Simulation summary

PaRu2Ge2 [I4/mmm, no. 139] by r2SCAN => maximum local magnetic moment 0.72 Bohr magnetons, magnetization 0.11 T, absolute DOS spin polarization at EF 3 %, E(lowest non-FM order) − E(FM) 14 meV per magnetic atom
Nb2MnFeSi2 [Pmc21, no. 26] by r2SCAN => maximum local magnetic moment 2.75 Bohr magnetons, magnetization 0.00 T, absolute DOS spin polarization at EF 0.00 %, E(lowest non-FM order) − E(FM) -23 meV per magnetic atom
CsGdRu4Si4 [P4/mmm, no. 123] by r2SCAN (remark: the magnetic order is undecided) => maximum local magnetic moment 7.05 Bohr magnetons, magnetization 0.00 T, absolute DOS spin polarization at EF 0.00 %, E(lowest non-FM order) − E(FM) -1 meV per magnetic atom
NaFe4Pt2 [P42/mnm, no. 136] by r2SCAN => maximum local magnetic moment 3.11 Bohr magnetons, magnetization 1.36 T, absolute DOS spin polarization at EF 45 %, E(lowest non-FM order) − E(FM) 32 meV per magnetic atom